crystal  theory  remark  result
TiAlN2(001) [rock salt (100)]/Co2Si(001)  r²SCAN+rVV10  -  work of separation W_sep 3.23 J/m²; minimum distance across the interface d_min 1.87 Å; junction contact potential -3.06 eV
film of Bi(01-12) on K2SiF6(111)  r²SCAN+rVV10 with HSE06 band edges  this method failed a lab check: a barrier's change between two metals on one substrate  n-type barrier height 4.19 eV; p-type barrier height 6.01 eV
SnS(100)/Bi2O2Se(103) interface, lattice match 2  r²SCAN+rVV10 with HSE06 band edges  -  valence band offset Ev(film) − Ev(substrate) 1.03 eV; conduction band offset Ec(film) − Ec(substrate) 1.31 eV
monolayer HfSe2/Pt(100) interface  r²SCAN+rVV10 with HSE06 band edges  the sheet didn't stay whole; this method failed a lab check: a barrier's change between two contacts, against spectra  n-type barrier height 0.788 eV; p-type barrier height 0.348 eV
InGaSb2(001) [zincblende (100)]/Ba2PdF6(100)  r²SCAN+rVV10  -  work of separation W_sep 1.08 J/m²; minimum distance across the interface d_min 1.95 Å; interfacial dipole -0.485 eV
Zn2PN3(100)/OsAs2(010) interface  r²SCAN+rVV10 with HSE06 band edges  -  valence band offset Ev(film) − Ev(substrate) -1.05 eV; conduction band offset Ec(film) − Ec(substrate) 1.91 eV
film of NbC(100) on BeAl2O4(100), lattice match 2  r²SCAN+rVV10 with HSE06 band edges  this method failed a lab check: a barrier's change between two metals on one substrate  n-type barrier height 4.97 eV; p-type barrier height 3.43 eV
film of YCo5(0001) on cubic GeTe(111)  r²SCAN+rVV10 with HSE06 band edges  this method failed a lab check: a barrier's change between two metals on one substrate  n-type barrier height 0.242 eV; p-type barrier height 0.0395 eV
film of Sn(100) on Sn-terminated 211 MAX-type Ti2SnC(0001)  r²SCAN+rVV10  -  work of separation W_sep 1.27 J/m²; work of adhesion (limited to the metal's work of cohesion) 1.19 J/m²; Young's contact angle 0 °; film–substrate separation 2.84 Å
Y2MoO6(010)/rhombohedral Al2O3(11-23) interface  r²SCAN+rVV10 with HSE06 band edges  -  valence band offset Ev(film) − Ev(substrate) -0.107 eV; conduction band offset Ec(film) − Ec(substrate) -4.97 eV
ScPtSb(110)/PbSe(110) interface  r²SCAN+rVV10 with HSE06 band edges  -  valence band offset Ev(film) − Ev(substrate) 1.13 eV; conduction band offset Ec(film) − Ec(substrate) 1.60 eV
Ni3S2(01-12)/Cu3Al(100), lattice match 4  r²SCAN+rVV10  -  work of separation W_sep 1.99 J/m²; minimum distance across the interface d_min 2.33 Å; junction contact potential 0.127 eV
amorphous B0.7Y0.3O1.5 on a GaN substrate  dielectric-dependent PBE0  a learned potential made the glass  computed dielectric film band gap (Eg) 8.10 eV
P63/mcm Ti5Si3(10-10) on I-43d Sc4C3(110)  r²SCAN+rVV10 with HSE06 band edges  this method failed a lab check: a barrier's change between two metals on one substrate  n-type barrier height 0.422 eV; p-type barrier height 0.547 eV
IrSi(101)/B4C(010)  r²SCAN+rVV10  -  minimum distance across the interface d_min 1.92 Å; interfacial dipole 0.766 eV
Ni(111)/rhombohedral Ga2O3(0001)  r²SCAN+rVV10  -  minimum distance across the interface d_min 2.46 Å; interfacial dipole -0.0444 eV
monoclinic BiVO4(11-1)/Si(111), lattice match 2  r²SCAN+rVV10  -  minimum distance across the interface d_min 1.66 Å
film of PdGe(011) on Mg2SiO4(100)  r²SCAN+rVV10 with HSE06 band edges  this method failed a lab check: a barrier's change between two metals on one substrate  n-type barrier height 3.29 eV; p-type barrier height 3.49 eV
R-3m MgAl2Se4(0001) on I41/a NbO2(101)  r²SCAN+rVV10 with HSE06 band edges  -  valence band offset Ev(film) − Ev(substrate) -1.04 eV; conduction band offset Ec(film) − Ec(substrate) -0.596 eV
film of ThNi2(0001) on Sr3P2O8(0001)  r²SCAN+rVV10 with HSE06 band edges  this method failed a lab check: a barrier's change between two metals on one substrate  n-type barrier height 4.37 eV; p-type barrier height 3.16 eV
GeS2(001)/AgScSe2(10-10) interface  r²SCAN+rVV10 with HSE06 band edges  -  valence band offset Ev(film) − Ev(substrate) -1.65 eV; conduction band offset Ec(film) − Ec(substrate) 0.456 eV
SnSe2(0001)/TlInSe2(110) interface  r²SCAN+rVV10 with HSE06 band edges  -  valence band offset Ev(film) − Ev(substrate) -1.09 eV; conduction band offset Ec(film) − Ec(substrate) -0.771 eV
SiSe2(110)/Ge(100)  r²SCAN+rVV10  -  work of separation W_sep 0.304 J/m²; minimum distance across the interface d_min 2.76 Å; interfacial dipole -0.684 eV
Ag(110)/AlGaAs2(100) [zincblende (110)]  r²SCAN+rVV10  this method failed a lab check: work of separation  work of separation W_sep 1.26 J/m²